Calculated properties

Task: estimate the DFT-r2SCAN result for a Ga atom (bonded to 4 O; 3.85 Å from the defect) at an O vacancy (charge +2; the missing O was bonded to 2 Ga and 1 Zn; nearest metals Zn at 2.3 Å, Ga at 2.5 Å, Ga at 2.7 Å, In at 3.3 Å and Ga at 3.8 Å) in amorphous InGaZnO4 of low density (5.24 g/cm³) (remark: not checked against measurements; a learned potential made the glass; includes a lasting rearrangement of the glass; without the cell's charged background, about 0.2 eV higher per unit of positive charge; with the core hole its sign may differ).
Answer: initial-state contribution to the Ga 1s binding energy shift from the average over Ga atoms in the defect-free film -0.01 eV and initial-state Ga 1s core-level binding energy shift relative to the same atom in the defect-free structure -0.27 eV